Computed values

Calculations on the niobium sulfide NbS2 (P6_3mc, hexagonal) with LDA (VWN) yield a density of states within about 0.2 eV of the Fermi level of 0.557 states/eV per atom.
Calculations on an intermetallic MgLiSn(1 1 0) slab (F-43m, cubic) (9.0 Å thin film) with GGA-PBEsol yield a density of states within about 0.2 eV of the Fermi level of 0.572 states/eV per atom.
With r²SCAN, we obtain for the indium gallium telluride In2GaTe4 (P3m1, trigonal) a density of states within about 0.2 eV of the Fermi level of 0.468 states/eV per atom.
Calculations on a (1 0 0) slab of iron aluminum boride Fe2AlB2 (Cmmm, orthorhombic) (4.3 Å thin film) with GGA-PBEsol yield a density of states within about 0.2 eV of the Fermi level of 0.884 states/eV per atom, a spin polarisation near the Fermi level of -33.53 % and a largest spin moment on one atom of 1.190 μB.
Calculations on a WC-type MoN(11-20) slab (P-6m2, hexagonal) (5.7 Å thin film) with GGA-PBEsol yield a density of states within about 0.2 eV of the Fermi level of 0.480 states/eV per atom.
With rSCAN, we obtain for a (11-20) slab of cadmium tin arsenide CdSnAs2 (R-3m, rhombohedral) (6.0 Å thin film) a density of states within about 0.2 eV of the Fermi level of 0.690 states/eV per atom.
With GGA-PBEsol, we obtain for a (0 0 1) slab of titanium nitride TiN (10.6 Å thin film) a density of states within about 0.2 eV of the Fermi level of 0.430 states/eV per atom.
Calculations on a C49 TiSi2(0 0 1) slab (8.9 Å thin film) with GGA-PBE yield a density of states within about 0.2 eV of the Fermi level of 0.345 states/eV per atom.